Simulation summary

* fluorite-type SnO2 (Fm-3m): r2SCAN density ρ 7.69 g/cm^3, cohesive energy E<sub>c</sub> 4.57 eV atom⁻¹ [observed: SnO2 (P42/mnm): cohesive energy = 4.76 eV per atom (heats of formation); SnO2 (cassiterite, P42/mnm): density = 7 g/cm³ (synthetic)]
* K2HgTe (Fm-3m): r²SCAN+rVV10 density ρ 4.90 g/cm^3, formation energy ΔE<sub>cp</sub> relative to the most competing phases 1 meV/atom, cohesive energy E<sub>c</sub> 2.17 eV atom⁻¹